In3Au8Ca (R3m); DFT-r2SCAN; absorption cross section per unit volume of a small sphere in water from 400 to 700 nm: 19 μm²/μm³; absorption cross section per unit volume of a small sphere in water from 700 to 1350 nm: 4.2 μm²/μm³
Ti2NiZn3 (P6/mmm); DFT-r2SCAN; net spin moment: 0.1 μB per atom
C8H6BrNS (P2_12_12_1); r2SCAN+rVV10; m*_h,a: 0.75 m₀; hole mass along the b-axis: 26 m₀
FrBe2(BO3)F2 (R32); DFT-r2SCAN; computed minimum direct energy gap: 6.20 eV; computed band gap with SOC: 6.16 eV; computed lowest direct bandgap including spin-orbit interaction: 6.19 eV